First-principles data

1. bare W(110), O atom (bonded to N, and to W of the surface) of intact adsorbed N2O, coverage 0.88 per nm²: PBEsol ΔSCF on r2SCAN+rVV10 geometries (remark: not checked against measurements; at best metastable, as a reacted form is lower) core-level O 1s binding-energy shift (relative to O bonded to N in gaseous N2O, after adding the adsorbate-free surface's work function) -6.03 eV
2. amorphous HfO2 on amorphous In3GaZn2O8, O atom (bonded to 1 H at 0.98 Å and 2 Hf at 2.22 to 2.32 Å; bonded to the added H; 5.7 Å into the amorphous HfO2 from the interface) at interstitial H (charge +1; 5.6 Å into the amorphous HfO2 from the interface) in a stack: r2SCAN ΔSCF on HSE06 geometries (remark: atoms' shifts narrowly missed their lab check; one small model of the interface) core-level O 1s binding-energy shift (relative to the mean line inside the amorphous HfO2 without the defect) 1.75 eV
3. bare In0.5Ga0.5As(110) surface, O atom (bonded to O, and to As of the surface) of intact adsorbed O2, areal coverage of 0.69 per square nanometer: HSE06 ΔSCF on r2SCAN+rVV10 geometries (remark: not checked against measurements; the alloy is an ordered stand-in; a bond of the surface opens; less sure, as electrons probably drifted into a level that the hole pulls down) core-level O 1s binding-energy shift (relative to O bonded to 2 H in gaseous H2O) -3.31 eV
4. amorphous InGaZnO4 capped with amorphous HfO2, O atom (bonded to 3 Zn at 1.92 to 2.09 Å and 1 In at 2.10 Å; 2.9 Å from the defect's centre; 0.2 Å into the amorphous InGaZnO4 from the interface) at an O vacancy with added F (charge +1; 0.9 Å into the amorphous InGaZnO4 from the interface) in a stack: PBEsol ΔSCF on HSE06 geometries (remark: atoms' shifts narrowly missed their lab check; one small model of the interface; includes a wider rearrangement of the stack) core-level O 1s binding-energy shift (relative to the same atom without the defect) 0.69 eV, initial-state part of the O 1s shift (relative to the same atom without the defect) 0.72 eV, final-state (screening) part of the O 1s shift (relative to the same atom without the defect) -0.03 eV
5. amorphous indium gallium oxide with an atomic In:Ga ratio of 3:1, O atom (of those within 4 Å) whose 1s level changes most at interstitial H (charge -1): HSE06 ΔSCF on r2SCAN geometries (remark: not checked against measurements; a learned potential made the glass; without the cell's charged background, about 0.2 eV higher per unit of positive charge; some sites may ionize in a larger cell; some sites aren't minima in HSE06; some sites include a lasting rearrangement of the glass; most sites probably have a lower form) core-level O 1s binding-energy shift (relative to its element's mean in the defect-free film, mean over 34 sites) -0.39 eV, core-level O 1s binding-energy shift (relative to its element's mean in the defect-free film, lowest of 34 sites) -1.04 eV, core-level O 1s binding-energy shift (relative to its element's mean in the defect-free film, highest of 34 sites) 0.32 eV, core-level O 1s binding-energy shift (relative to its element's mean in the defect-free film, mean over the 8 sites where it's bonded to 2 In and 1 Ga) -0.28 eV, core-level O 1s binding-energy shift (relative to its element's mean in the defect-free film, mean over the 10 sites where it's bonded to 3 In) -0.62 eV, core-level O 1s binding-energy shift (relative to its element's mean in the defect-free film, mean over the 3 sites where it's bonded to 3 In and 1 Ga) -0.22 eV
6. pristine Al(111), O atom (bonded to 3 Al of the surface) of reacted N2O (split into N2 (with no bond to the surface) and O (on Al)), areal coverage of 0.91 per square nanometer: r2SCAN ΔSCF on r2SCAN+rVV10 geometries (remark: not checked against measurements; other products may be lower) core-level O 1s binding-energy shift (relative to O bonded to N in gaseous N2O, after adding the adsorbate-free surface's work function) -6.82 eV, initial-state part of the O 1s shift (relative to O bonded to N in gaseous N2O, after adding the adsorbate-free surface's work function) -2.45 eV, final-state (screening) part of the O 1s shift (relative to O bonded to N in gaseous N2O, after adding the adsorbate-free surface's work function) -4.37 eV
7. amorphous SiO2 capped with amorphous ZrO2, O atom (bonded to 3 Zr at 2.00 to 2.39 Å; 1.6 Å from the defect's centre; 2.0 Å into the amorphous ZrO2 from the interface) at an O vacancy (charge +1; spin moment 1 μB; 2.8 Å into the amorphous ZrO2 from the interface) in a stack: r2SCAN ΔSCF on HSE06 geometries (remark: atoms' shifts narrowly missed their lab check; one small model of the interface; the mean of any spin-split line; includes a wider rearrangement of the stack; atoms move off their sites) core-level O 1s binding-energy shift (relative to the same atom without the defect) -0.28 eV
8. amorphous In3GaZn2O8 capped with amorphous Al2O3, O atom (bonded to 2 Al at 1.93 to 1.98 Å, 1 Zn at 1.98 Å and 1 In at 2.18 Å; 3.0 Å from the defect's centre; 0.5 Å into the amorphous In3GaZn2O8 from the interface) at an In vacancy with added H (charge -2; 2.3 Å into the amorphous In3GaZn2O8 from the interface) in a stack: PBEsol ΔSCF on HSE06 geometries (remark: atoms' shifts narrowly missed their lab check; one small model of the interface; includes a wider rearrangement of the stack; atoms move off their sites) core-level O 1s binding-energy shift (relative to the mean line inside the amorphous In3GaZn2O8 without the defect) -0.48 eV, initial-state part of the O 1s shift (relative to the mean line inside the amorphous In3GaZn2O8 without the defect) -1.05 eV, final-state (screening) part of the O 1s shift (relative to the mean line inside the amorphous In3GaZn2O8 without the defect) 0.57 eV